{"formula": "trigonal CdScCsF₆", "sg": "#149", "xc": "r2SCAN", "heat of formation [eV/atom]": -3.4}
{"formula": "hexagonal Al₃Pd₂U", "sg": "#191", "xc": "PBEsol+D3(BJ)-ATM", "remark": "not the ground state", "heat of formation [eV/atom]": -0.5}
{"formula": "orthorhombic Cu₄PdAg₃Hf₄", "sg": "#65", "xc": "PET-MAD-S 1.6 (machine-learned potential)", "heat of formation [eV/atom]": -0.2}
{"formula": "tetragonal Fe₂CrTiTa₄", "sg": "#123", "xc": "PBEsol", "heat of formation [eV/atom]": -0.1}
{"formula": "tetragonal Sn₂CuLu", "sg": "#129", "xc": "PET-OMAD-S (machine-learned potential)", "heat of formation [eV/atom]": -0.5}
{"formula": "ZnSe", "sg": "P63/mmc", "xc": "RPA@r²SCAN", "heat of formation [eV/atom]": -0.6, "experimental value": "ZnSe (F-43m): formation enthalpy -164.54 kJ/mol (298 K)"}
{"formula": "trigonal NbHf₂Se₃Te₃", "sg": "#156", "xc": "TM", "remark": "doubtful: it includes the strain energy of another functional's geometry", "heat of formation [eV/atom]": -0.9}
{"formula": "TiNi2Sb", "sg": "Fm-3m", "xc": "r2SCAN", "remark": "doubtful: it includes the strain energy of another functional's geometry", "heat of formation [eV/atom]": -0.4}
{"formula": "In5PAs3Sb", "sg": "Imm2", "xc": "MS-PBEl", "heat of formation [eV/atom]": -0.2}
{"formula": "tetragonal PbGe₂SeTe₂", "sg": "#139", "xc": "r2SCAN", "heat of formation [eV/atom]": -0.2}
{"formula": "orthorhombic Cu₂Ru", "sg": "#63", "xc": "LDA", "heat of formation [eV/atom]": 0.3}
{"formula": "trigonal Al₄SrBaO₈", "sg": "#162", "xc": "WC", "remark": "doubtful: it includes the strain energy of another functional's geometry", "heat of formation [eV/atom]": -3.1}
{"formula": "monoclinic Co₂VNb₃Si₄", "sg": "#5", "xc": "HSE06", "heat of formation [eV/atom]": -0.6}
{"formula": "monoclinic Al₂GaInN₄", "sg": "#12", "xc": "LDA", "remark": "doubtful: it includes the strain energy of another functional's geometry", "heat of formation [eV/atom]": -0.8}
{"formula": "tetragonal MoK₂OCl₅", "sg": "#107", "xc": "LAK", "remark": "doubtful: it includes the strain energy of another functional's geometry", "heat of formation [eV/atom]": -1.9}
{"formula": "orthorhombic Ni₄Ti₃Ge₄", "sg": "#71", "xc": "rVV10", "remark": "doubtful: it includes the strain energy of another functional's geometry", "heat of formation [eV/atom]": -0.4}
{"formula": "trigonal Sn₄Ni₅Co₃", "sg": "#156", "xc": "LDA", "remark": "doubtful: it includes the strain energy of another functional's geometry", "heat of formation [eV/atom]": 0.0}
{"formula": "1T''-VTe₂", "xc": "SevenNet-0 (machine-learned potential)", "remark": "doubtful: it includes the strain energy of another functional's geometry", "heat of formation [eV/atom]": -0.3}
{"formula": "rhombohedral Ti₂Sn₂CaSr₂BaO₁₂", "sg": "#160", "xc": "PBEsol", "heat of formation [eV/atom]": -2.8}
{"formula": "tetragonal GaCu₂AsSe₄", "sg": "#82", "xc": "HSE06", "heat of formation [eV/atom]": -0.3}
{"formula": "trigonal PtTiS₂Se₂", "sg": "#164", "xc": "rVV10", "heat of formation [eV/atom]": -0.9}
{"formula": "trigonal Cu₂ThAs₂", "sg": "#164", "xc": "r2SCAN", "heat of formation [eV/atom]": -0.8}
{"formula": "cubic Cu₂LiF₄", "sg": "#227", "xc": "WC", "remark": "doubtful: it includes the strain energy of another functional's geometry", "heat of formation [eV/atom]": -1.7}
{"formula": "orthorhombic C₂N₂Se₃", "sg": "#62", "xc": "r²SCAN+D3(BJ)", "heat of formation [eV/atom]": 0.5}
{"formula": "ZrSn3Se8", "sg": "P-3m1", "xc": "rev-vdW-DF2", "heat of formation [eV/atom]": -0.5}
{"formula": "monoclinic Zn₃Cd₂Se₃Te₂", "sg": "#8", "xc": "PBEsol", "heat of formation [eV/atom]": -0.5}
{"formula": "orthorhombic GaIn₅As₄Sb₂", "sg": "#25", "xc": "PET-MAD-S 1.6 (machine-learned potential)", "heat of formation [eV/atom]": -0.3}
{"formula": "trigonal Al₃InSbAs₃", "sg": "#156", "xc": "PBEsol", "heat of formation [eV/atom]": -0.3}
{"formula": "Pb4SnSe5", "sg": "R-3m", "xc": "r2SCAN", "heat of formation [eV/atom]": -0.6}
{"formula": "Hg3Be4S3Te4", "sg": "R3m", "xc": "r2SCAN", "heat of formation [eV/atom]": -0.3}
{"formula": "C16H11ITe", "sg": "P1", "xc": "rVV10", "heat of formation [eV/atom]": 0.0}
{"formula": "tetragonal Pd₆SbTe₂", "sg": "#107", "xc": "r²SCAN+rVV10+SOC", "heat of formation [eV/atom]": -0.4}